AlCu₈ in C2/m, no. 12 | PET-OMat-S (machine-learned potential) | volume: 12.1 Å³ per atom
Ga₂NbV₂ in P4/mbm, no. 127, -1.6% [110] uniaxial strain | SevenNet-0 (machine-learned potential) (remark: doubtful: it relaxed to a cell whose proportions differ from the given one's by over 8%) | energy relative to the unstrained cell: 1.076 meV/atom | uniaxial stress, positive in tension: -1.448 GPa
Ni₂MgTe₃ in P6₃22, no. 182 | DFT-PBEsol | volume: 20.1 Å³ per atom
SnY₄SbS₂ in P2/m, no. 10, under biaxial strain of -0.8% in the (010) plane | MACE-MPA-0 (machine-learned potential) | energy relative to the unstrained cell: 1.162 meV/atom | mean in-plane stress, positive in tension: -0.924 GPa
AlCuNiPt in Pmmm, no. 47 | PET-OMat-S (machine-learned potential) | lowest optical phonon at the zone centre (negative if imaginary): 124.2 cm⁻¹
NiPt₃Fe₄ in Pmmm, no. 47 | DFT (LDA) | magnetic moment: 1.60 μB per atom
CoRbO₆Br in P312, no. 149, constrained to the RbCoO₆I lattice | DFT-PBEsol | largest spin moment on one atom: 0.667 μB
NaCuZrTe3 in Cmcm | WC | density of states within about 0.4 eV of the Fermi level: 0.185 states/eV per atom
RhFe₃ in Fm3̄m, no. 225 | DFT-PBEsol | bulk modulus: 204 GPa
Al₂Ag₂STe₃ in P1, no. 1, ordering with P1 symmetry, 50% of pairs unlike | PBEsol0 (remark: doubtful: it includes the strain energy of another functional's geometry) | energy relative to the C2 order: 0.034 meV/atom
anti-ThCr2Si2-type BiDy₂O₂, under an applied pressure of 5 GPa | PBEsol+SOC | density of states within about 0.2 eV of the Fermi level: 2.236 states/eV per atom | largest spin moment on one atom: 4.665 μB | largest orbital moment on one atom, in size: 2.846 μB
Ga₇InSe₇S in P3m1, no. 156, under an applied pressure of 3 GPa | r²SCAN+D3(BJ) | hole mass (harmonic mean over directions): 0.281 m_e
ZnMgPI in Pmm2, no. 25 | DFT (LDA) (remark: doubtful) | hole mass (harmonic mean over directions): 0.635 m_e
Na₂CsAs in R3̄m, no. 166 | DFT-HSE06 | density: 3.047 g/cm³ | mean distance to the nearest neighbour: 3.140 Å | lattice constant a: 5.060 Å | lattice constant c: 18.71 Å | shortest distance from Na to another atom: 2.970 Å
GeF₄ (germanium tetrafluoride) in C2/c, no. 15 | HSE06+D3 | lattice constant a: 9.183 Å | lattice constant b: 4.477 Å | lattice constant c: 8.563 Å | density: 3.149 g/cm³ | mean distance to the nearest neighbour: 1.690 Å | β of the conventional cell: 117.1 °; vs expt.: GeF4 (phase not stated): density 3.148 g/cm³ (78 K)
Mg4ZnSeTe4 in R3m | SevenNet-l3i5 (machine-learned potential) | bulk modulus: 36 GPa